With r2SCAN with HSE06 band edges, we obtain for magnesium substituting for scandium in GaSc3O6 in R-3 (at the defect's most favorable μ limit) a formation energy with Fermi level in mid gap of 0.19 eV.